Computed values

[PBE] WO3 (P-421m), +2% biaxial strain in the (001) plane: calculated smallest direct gap = 1.673 eV [measured: unstrained WO3 (P21/c): smallest direct gap 3.5 eV (direct optical gap, photoelectrochemical)]
[WC] SnGe3Se8 (P-4): calculated smallest direct gap = 1.319 eV
[PBEsol] BaTiO3 (Amm2): calculated smallest direct gap = 2.497 eV [measured: BaTiO3 (P4mm): smallest direct gap 3.05 eV (298 K, optical absorption)]
[PW91] Bi3SbSe6, 2D sheet: calculated smallest direct gap = 1.117 eV
[HSE06@PBE] GaInSSe (P3m1), under biaxial strain of +4.5% in the (0001) plane (remark: doubtful: a single step from semilocal orbitals may not be sound here): calculated smallest direct gap = 0.330 eV
[LDA] Ga3TeSe2 (Cm), under biaxial strain of -1.2% in the (001) plane: calculated smallest direct gap = 0.346 eV
[WC] Ti2CaSrO6 (I-42m): calculated smallest direct gap = 2.242 eV
[GW (G0W0@PBE)] SnGeO4 (P-42_1m): calculated smallest direct gap = 1.956 eV
[PBE0@PBE] GeSiS4 (I-4), +3% axial strain along [001] at fixed cross-section: calculated smallest direct gap = 4.304 eV
[LDA] HgO (P3221), -1.5% biaxial strain in the (0001) plane: calculated smallest direct gap = 1.219 eV
[HSE06@PBE] Na4SnO4 (P-1): calculated smallest direct gap = 3.755 eV
[HSE03] MgZnSi2O6 (R3): calculated smallest direct gap = 6.098 eV